| compound | space group | case | functional | result |
|---|---|---|---|---|
| Hf2PbBaO6 | P4/mmm | (001) in-plane biaxial strain of -3% | MACE-MPA-0 (machine-learned potential) | elastic strain energy 31.85 meV atom⁻¹; average in-plane normal stress (+ tensile, − compressive) -12.36 GPa |
| GeHfO4 | P21/m | uniaxially strained by +3% along [100] | PBEsol | elastic strain energy 1.570 meV atom⁻¹; stress along the uniaxial loading direction (positive for tension) 1.353 GPa |
| KInClBr | P4mm | +2% biaxial strain in the (100) plane, other dimensions held | MACE-MPA-0 (machine-learned potential) | elastic strain energy 2.427 meV atom⁻¹; average in-plane normal stress (+ tensile, − compressive) 0.563 GPa |
| monoclinic hafnium dioxide | - | +3% (001) biaxial strain, out-of-plane dimension fixed | PET-OMat-S (machine-learned potential) | elastic strain energy 31.25 meV atom⁻¹; average in-plane normal stress (+ tensile, − compressive) 13.09 GPa |
| Cu8SbAs3 | Amm2 | (010) in-plane biaxial strain of +1% | PET-OMAD-S (machine-learned potential) | elastic strain energy 1.462 meV atom⁻¹; average in-plane normal stress (+ tensile, − compressive) 1.562 GPa |
| In8Te3Se3S2 | Pm | (001) in-plane biaxial strain of -1% | PBE+D3(BJ) | elastic strain energy 1.389 meV atom⁻¹; average in-plane normal stress (+ tensile, − compressive) -0.717 GPa |
| Cu2Sr2SiGe | Pmm2 | (001) in-plane biaxial strain of +2% | PET-MAD-S 1.6 (machine-learned potential) | elastic strain energy 5.159 meV atom⁻¹; average in-plane normal stress (+ tensile, − compressive) 1.757 GPa |
| ZrHfSiGe | Pm | (001) in-plane biaxial strain of +1% | PET-MAD-S 1.6 (machine-learned potential) | elastic strain energy 2.355 meV atom⁻¹; average in-plane normal stress (+ tensile, − compressive) 2.105 GPa |
| Ga3InSe4 | Cm | +1.6% (100) biaxial strain, out-of-plane dimension fixed | rev-vdW-DF2 | elastic strain energy 3.765 meV atom⁻¹; average in-plane normal stress (+ tensile, − compressive) 1.511 GPa |
| MoWSe4 | - | freestanding sheet, strained -0.5% along both in-plane axes | Stillinger-Weber (force field) | elastic strain energy 0.755 meV atom⁻¹; avg. in-plane σ_2D (tension > 0) -0.758 N/m |
| Co4NbTi | Pmma | (010) in-plane biaxial strain of +0.8% | PET-OMat-S (machine-learned potential) | elastic strain energy 1.833 meV atom⁻¹; average in-plane normal stress (+ tensile, − compressive) 2.893 GPa |
| MoTiSr3O7 | I4mm | [100] axis strained by +1.6%, remaining dimensions unchanged | PET-OMat-S (machine-learned potential) | elastic strain energy 2.211 meV atom⁻¹; stress along the uniaxial loading direction (positive for tension) 3.056 GPa |
| SiGe | Cm | +2.4% uniaxial strain along [010] | PBEsol | elastic strain energy 5.261 meV atom⁻¹; stress along the uniaxial loading direction (positive for tension) 3.238 GPa |
| tetragonal zircon bismuth orthovanadate | - | uniaxially strained by +1.2% along [110] | SevenNet-0 (machine-learned potential) | elastic strain energy 0.244 meV atom⁻¹; stress along the uniaxial loading direction (positive for tension) 0.458 GPa |
| Al5Cu2Ni3 | P4/mmm | [110] axis strained by +3%, remaining dimensions unchanged | PET-OMat-S (machine-learned potential) | elastic strain energy 8.188 meV atom⁻¹; stress along the uniaxial loading direction (positive for tension) 6.735 GPa |
| GaNaSi2O6 clinopyroxene | - | uniaxially strained by +2.25% along [010] | PET-OMat-S+D3(BJ) (machine-learned potential) | elastic strain energy 2.629 meV atom⁻¹; stress along the uniaxial loading direction (positive for tension) 3.510 GPa |